Calculated properties

DFT-PBE run on Na₂Ti₂As₂O [I4/mmm, No. 139] (remark: in its own antiferromagnetic order) finished: magnetic moment = 0.0 Bohr magnetons per atom
G0W0@HSE06 run on Na2ZnGe2Se6 [I4/mcm], on the r2SCAN+rVV10 structure finished: theoretical energy band gap = 3.0 eV [observed: Na2ZnGe2Se6 (tetragonal): band gap = 2.36 eV]
PBE+D3 run on Mn2ZnAs2 [P-3m1] (remark: in its own antiferromagnetic order) finished: magnetic moment = 0.0 Bohr magnetons per atom
r2SCAN0 run on terbium orthoferrite [Pnma, No. 62] (remark: 4f moments left out) finished: spin contribution to the Fe magnetic moment = 4.06 Bohr magnetons [observed: ordered moment = 4.8 μB (orthorhombic perovskite, for Fe, neutron diffraction)]